Calculated properties

Task: estimate the result of a mean-field microkinetic model on optB88-vdW//rev-vdW-DF2 (worse than guessing on published processes) for the MeCpPtMe3 + (CH₃)₂NNH₂ thermal ALD process for Pt on Pt(111) (doses: 10 Pa for 2 s then 100 Pa for 10 s, with 5 s purges) (remark: this model missed its lab check; the model has no sink for the precursor's carbon, so any that stays limits growth; no growth of Pt, with solid C favoured; that may be false, as this functional puts deposition too far uphill; not yet steady).
Answer: net Pt gain per ALD cycle at a substrate temperature of 300 °C 0.029 atoms/nm²